Calculated properties

Q: What does HSE give for the Ir(Al) defect in wurtzite aluminum nitride (net spin 2 μB at charge 0 and 3 μB at charge -1)?
A: The transition level above valence band (0/-1) is 3.19 eV and the transition level below conduction band (0/-1) is 2.40 eV.

Q: What does PBEsol on HSE06 geometries give for the Ru(Zr) defect in monoclinic zirconium dioxide (space group P21/c) (charge 0, spin 1, about C1 symmetry, nucleus: Zr with 7 O at 2.06 to 2.30 Å, 3.34 Å from the atom with the most spin) (remark: not checked against measurements)?
A: The quadrupole coupling eQVzz/h of ⁹¹Zr is -26.4 MHz.

Q: What does PW6B95-D3(BJ)//ωB97X-D3(BJ) give for the reactant complex (RC) of the protolysis BBr3(g) + CH3SH(g) → BBr2SCH3(g) + HBr(g) (singlet) (remark: not checked against measurements)?
A: The enthalpy at 298 K relative to the separated reactants is -45.8 kJ/mol.

Task: estimate the HSE06 on r2SCAN geometries result for an In atom (bonded to 6 O at 2.06 to 2.53 Å) in amorphous mixed oxide of indium, gallium and zinc in the atomic proportions 2:1:2 (defect-free, quenched sample 5) (remark: such values missed their lab check, which had only other elements; a learned potential made the glass).
Answer: quadrupole coupling C_Q of ¹¹⁵In -205 MHz

Task: estimate the r2SCAN+rVV10 result for the etch step (*N)2Si(OH)2 + H2O(g) + H2O(g) → (*N)Si(OH)3 + *NH + H2O(g) (H2O breaking the Si-N back bond, with a second H2O as the proton's relay; once the site has reacted with 1 H2O; the site also has a dative bond to *NH2) on β-Si3N4(0001) with 6.0 OH and 6.0 NH per nm² (1.50 nm² cell) (remark: the saddle covers only part of the step; the surface is metastable, as it has a lower form).
Answer: lower bound on the transition state's imaginary frequency 902 cm-1

Q: What does HSE06-D3(BJ)//r2SCAN+rVV10 give for the reaction Al(acnac)3* → Al vacancy + Al(acnac)3(g) (acnac = 4-iminopent-2-en-2-olate) at a top Al atom (originally bonded to 3 O and 3 F) on fluorinated α-Al2O3(0001), with 15.3 F per nm² (1.37 nm² cell) (remark: not checked against measurements; a state may be metastable)?
A: The desorption energy of the etch product is 2.01 eV.

Task: estimate the r2SCAN ΔSCF result for an O atom (neighbours In at 2.11 Å (which has 6 O), In at 2.11 Å (5 O), In at 2.17 Å (6 O), In at 2.58 Å (4 O); 3.72 Å from the defect) at an O vacancy holding one H (charge -1; as H on metal; the missing O was bonded to 2 In and 2 Zn; nearest metals Zn at 1.9 Å, In at 2.2 Å, In at 2.3 Å, Zn at 2.3 Å and Zn at 3.0 Å) in amorphous mixed oxide of indium, gallium and zinc in the atomic proportions 3:1:1 (remark: not checked against measurements; a learned potential made the glass; it may ionize in a larger cell; metals trap two of the electrons, and in HSE06 such forms are almost never as stable as charge +1; without the cell's charged background, about 0.2 eV higher per unit of positive charge).
Answer: core-level O 1s binding-energy shift (relative to its element's mean in the defect-free film) -0.22 eV

Q: What does r2SCAN+rVV10 give for an isolated H2 molecule on a perfect, unsupported 1H-WS2 monolayer (remark: the gas bonds to the opening on its way, and may stay there; the molecule splits and forms again on the way)?
A: The zero-point correction to the energy relative to the free gas (at the transition state for passing through) is 0.120 eV.

Task: estimate the RPBE result for nickel trialuminide (space group Pnma) (cementite-type structure, axes c < a < b, in shear on (010) along [001], other stresses relaxed).
Answer: true shear stress (at 19.2% shear strain) 7.64 GPa and true shear stress (at 21% shear strain) 7.47 GPa

Q: What does rev-vdW-DF2 give for the band of the O-H stretch of OH bonded to Hf (the lower in wavenumber of 2 such; one mode per cell) at the reacting site after the step O-HfCl2(OH)* + H2O → O-HfCl(OH)2* + HCl (earlier: HfCl4 binds at O-H and loses Cl as HCl, then H2O replaces the grafted group's Cl with OH, releasing HCl) on α-cristobalite SiO2(101) surface with 4.9 single silanol groups per nm² (1.6 nm² cell) (remark: such values missed their lab check in r2SCAN+rVV10; the product may have lower forms)?
A: The harmonic wavenumber is 3687 cm-1.

Task: estimate the HSE06 on r2SCAN geometries result for an O atom (bonded to 3 In and 1 Zn; 3.70 Å from the defect) at an O vacancy holding one H (charge -1; as H on metal; the missing O was bonded to 4 In; nearest metals In at 1.8 Å, In at 1.9 Å, In at 2.1 Å, In at 2.8 Å and Ga at 3.7 Å) in amorphous mixed oxide of indium, gallium and zinc in the atomic proportions 5:1:3 (remark: such values missed their lab check; a learned potential made the glass; it may ionize in a larger cell; metals trap two of the electrons, and in HSE06 such forms are almost never as stable as charge +1).
Answer: quadrupole coupling C_Q of ¹⁷O -1.04 MHz

Task: estimate the HSE06 on r2SCAN+rVV10 geometries result for a Janus monolayer of SnS-type Pb2SSe with the PbS half above and the PbSe half below (relaxed from a polar start) (remark: not checked against measurements).
Answer: computed band gap 2.04 eV

Task: estimate the LAK on r2SCAN geometries result for an O atom (bonded to 3 In and 1 Zn; 3.50 Å from the defect) at interstitial H (charge +1; as a hydroxyl; nearest metals In at 2.6 Å, In at 2.7 Å, In at 2.8 Å, In at 2.9 Å and In at 3.0 Å) in amorphous In-Zn-O with In:Zn = 2:1 (remark: such values missed their lab check; a learned potential made the glass).
Answer: quadrupole coupling C_Q of ¹⁷O 1.35 MHz

Q: What does r2SCAN+rVV10 give for the etch step (*Ge)2(*SiH)Ge• + HBr(g) → (*Ge)2(*SiH)GeBr + H(g) (the dangling bond taking Br from HBr) on Si0.5Ge0.5(100)-(2×1), with one H on each dimer atom (1.22 nm² cell) (remark: its k-points omit Γ, so the gap may be too wide; one random arrangement of the alloy)?
A: The highest occupied level of the slab (before the step, relative to vacuum) is -4.99 eV, the lowest unoccupied level of the slab (before the step, relative to vacuum) is -4.10 eV, the highest occupied level of the slab (after the step, with any gaseous product gone, relative to vacuum) is -5.38 eV and the lowest unoccupied level of the slab (after the step, with any gaseous product gone, relative to vacuum) is -3.71 eV.

Q: What does PBEsol ΔSCF on HSE06 geometries give for an N atom (bonded to 3 Si at 1.74 to 1.75 Å; 2.8 Å from the defect's centre; 1.4 Å into the amorphous Si4O5N2 from the interface) at a Si dangling bond (backed by three Si, a centre of the Pb family) with N in place of the Si (charge 0; 0.8 Å into the Si from the interface) in a stack of Si(001) with an overlayer of Si4O5N2 (remark: atoms' shifts narrowly missed their lab check; one small model of the interface)?
A: The core-level N 1s binding-energy shift (relative to the same atom without the defect) is 0.22 eV, the initial-state part of the N 1s shift (relative to the same atom without the defect) is 0.19 eV and the final-state (screening) part of the N 1s shift (relative to the same atom without the defect) is 0.03 eV.

Q: What does HSE give for the Re(Ga) defect in ordered Ga0.125Al0.875N (space group Cm) (an ordered alloy) (remark: spin-orbit coupling matters here, and is left out; less sure for a partly filled d or f shell; the host's gap may be too narrow)?
A: The transition level above valence band (+3/+2) is 0.52 eV, the transition level below conduction band (+3/+2) is 4.71 eV, the transition level above valence band (+2/+1) is 2.26 eV, the transition level below conduction band (+2/+1) is 2.97 eV, the transition level above valence band (+1/0) is 3.15 eV and the transition level below conduction band (+1/0) is 2.08 eV.

Q: What does r²SCAN give for Hf(Y)–Al(Y) in cubic yttria (in its lowest form at each charge) (remark: not checked against measurements)?
A: The lowest principal value of the elastic dipole (positive if it expands the crystal) (charge -1, Fermi level at the valence band top) is -9.0 eV, the middle principal value of the elastic dipole (positive if it expands the crystal) (charge -1, Fermi level at the valence band top) is 1.8 eV and the highest principal value of the elastic dipole (positive if it expands the crystal) (charge -1, Fermi level at the valence band top) is 3.2 eV.

Q: What does ωB97X-D3(BJ) give for the gas-phase oxidative addition Pt(CH3)2(cod) + H2S → PtH(CH3)2(cod)(SH) (cod: 1,5-cyclooctadiene) (remark: the path may end in a higher isomer of the product)?
A: The S-H distance (broken bond, in the product) is 4.00 Å, the S-H Mayer bond order (broken bond, in the product) is 0.12, the Pt-S distance (new bond in the product) is 2.44 Å, the Pt-S Mayer bond order (new bond in the product) is 0.75, the Pt-H distance (new bond in the product) is 1.57 Å and the Pt-H Mayer bond order (new bond in the product) is 0.76.

Task: estimate the G0W0@ωB97X-D3(BJ)//ωB97X-D3(BJ) result for gaseous (SiMe2O)3 (name: hexamethylcyclotrisiloxane).
Answer: binding energy of occupied level 13 (counted from the highest, with levels of like energy grouped) 16.2 eV and binding energy of occupied level 14 (counted from the highest, with levels of like energy grouped) 18.1 eV

Q: What does HSE give for ZrO2, tetragonal, S.G. P42/nmc, cation sites 12.5% La and 6.25% W (stress-free, one quasi-random Zr26La4W2O64 cell) (remark: not checked against measurements; the tetragonal cell is distorted, and is tetragonal only on average)?
A: The computed band gap (counting any defect levels) is 4.64 eV.

Q: What does r²SCAN give for La migration by the vacancy mechanism in Pd2Si (space group P-62m) (on Pd's site, paired with a vacancy of Pd) (remark: not checked against measurements; the whole cell distorts, so it may depend on the cell's size; activation energies built on it missed their lab check)?
A: The migration barrier (within the (001) plane) is 1.43 eV, the upper bound on the migration barrier (in all three dimensions) is 2.63 eV and the top of the highest hop in which the guest moves (above the lowest guest-vacancy pair) is 1.39 eV.

Task: estimate the rev-vdW-DF2 result for the reaction dmap* → CH3N(CH3)CH2C(CH3)O* + H* on Al-terminated NiAl(100) (dmap: 1-dimethylamino-2-propoxide) (remark: this method missed its lab check; the barrier may be too low, as DFT didn't follow the whole path).
Answer: activation barrier from the adsorbed reactant 0.93 eV

Q: What does r2SCAN ΔSCF give for V(O)–Ta(Hf) in ordered Hf0.5Zr0.5O2 (space group Pc) (polar orthorhombic phase, Hf and Zr in alternate (001) planes, charge +3, on the O site with 2 Hf at 2.13 to 2.25 Å and 2 Zr at 2.13 to 2.26 Å, atom: Ta with 6 O at 1.90 to 2.18 Å, part of the defect) (remark: such values missed their lab check, which had only other elements; the frozen core may make Ta's shifts 10 to 20% too large)?
A: The core-level Ta 4f binding-energy shift (relative to Ta on Hf's site at charge +1) is -0.03 eV, the initial-state part of the Ta 4f shift (relative to Ta on Hf's site at charge +1) is -0.14 eV and the final-state (screening) part of the Ta 4f shift (relative to Ta on Hf's site at charge +1) is 0.11 eV.

Q: What does optB88-vdW//rev-vdW-DF2 give for cyclo[C(CHCH3)CHCHCHCH](ads) on CoSi2(110), Co/Si-terminated (remark: the same calculation in rev-vdW-DF2 missed its lab check on binding energies)?
A: The harmonic free energy of adsorption at 10 Pa (200 °C) is -0.59 eV, the harmonic free energy of adsorption at 10 Pa (300 °C) is -0.26 eV and the harmonic free energy of adsorption at 10 Pa (400 °C) is 0.06 eV.

Task: estimate the DD-r2SCAN result for Au on Si's site next to interstitial vanadium (V, which isn't a vacancy) in diamond cubic Si (space group Fd-3m) (net spin 2 μB at charge 0 and 3 μB at charge -1) (remark: from an extrapolated curve; such barriers missed their lab check, and real ones can be far lower).
Answer: classical capture barrier from the configuration-coordinate curves (electron capture at charge 0) 0.26 eV

Task: estimate the r²SCAN result for an O atom (neighbours Ga at 1.83 Å (which has 4 O), Ga at 1.83 Å (3 O), Zn at 1.97 Å (4 O); 2.88 Å from the defect) at an O vacancy (charge +1; the missing O was bonded to 2 Ga and 1 Zn; nearest metals Ga at 1.9 Å, Zn at 2.5 Å, Zn at 2.9 Å, Ga at 3.2 Å and Ga at 3.5 Å) in amorphous Ga-Zn oxide (Ga:Zn = 2:1) (remark: a learned potential made the glass; this form is never the stable one in HSE06).
Answer: net s spin on the atom (in its PAW sphere) 0.008 electrons and net p spin on the atom (in its PAW sphere) 0.068 electrons

Task: estimate the r²SCAN result for the C(O) defect in cubic scandia (space group Ia-3) (remark: the spin is unsure).
Answer: unpaired electrons (charge +6) 0.0

Q: What does PBE0-D3(BJ) on r2SCAN+rVV10 geometries give for the reaction Y-O + NH3 → Y-NH2 + H-O of one molecule with one Y-O bond in vitreous Y2Si2O7 (at one 2.37 Å bond picked as typical, with the attacked Y bonded to 7 O, and the leaving O to 1 Si and 2 Y at angles of 87° and 129° to the bond) (remark: a learned potential made the glass; the attacked bond doesn't fully break)?
A: The computed gap of the cell at Γ (at the transition state) is 6.76 eV and the computed gap of the cell at Γ (in the product) is 6.78 eV.

Task: estimate the rev-vdW-DF2//r2SCAN+rVV10 result for the etch step *Ti + *OH + HBr(g) → *Ti-Br + H2O(g) (HBr turning OH into H2O; once the site has reacted with 1 HBr) on bare anatase TiO2(101) (1.16 nm² cell) (remark: not checked against measurements; includes a rearrangement after desorption).
Answer: desorption energy of the gaseous product 0.66 eV

Q: What does r²SCAN give for an O atom (bonded to 2 In and 1 Ga at 1.85 to 2.12 Å) in amorphous mixed oxide of indium, gallium and zinc in the atomic proportions 1:2:1 (defect-free, quenched sample 5) (remark: such values missed their lab check; a learned potential made the glass)?
A: The quadrupole coupling C_Q of ¹⁷O is -3.47 MHz and the field-gradient asymmetry η is 0.85.

Q: What does r²SCAN give for (111) cleavage through a layer of substitutional Al on Cu sites in copper (space group Fm-3m) (6.03 Al per nm² or 1 per 3 primitive cells of the plane, neutral cell, cut between atomic planes 2.06 Å apart)?
A: The traction (at a rigid opening of 0.25 Å) is 18.1 GPa, the traction (at a rigid opening of 0.45 Å) is 21.4 GPa, the traction (at a rigid opening of 0.65 Å) is 20.3 GPa, the traction (at a rigid opening of 0.9 Å) is 16.7 GPa, the traction (at a rigid opening of 1.4 Å) is 9.75 GPa and the traction (at a rigid opening of 2.2 Å) is 3.29 GPa.

Q: What does r²SCAN give for a Ga atom (bonded to 4 O; 3.83 Å from the defect) at an O vacancy holding one H (charge +1; as H on metal; the missing O was bonded to 1 In and 2 Ga; nearest metals Ga at 1.7 Å, In at 2.1 Å, Ga at 2.3 Å, Ga at 3.2 Å and Ga at 3.4 Å) in amorphous In-Ga-O with In:Ga = 1:5 (remark: not checked against measurements; a learned potential made the glass; without the cell's charged background, about 0.2 eV higher per unit of positive charge; with the core hole its sign may differ)?
A: The initial-state Ga 1s binding-energy shift (relative to its element's mean in the defect-free film) is 0.09 eV and the initial-state Ga 1s binding-energy shift (relative to the same atom without the defect) is 0.27 eV.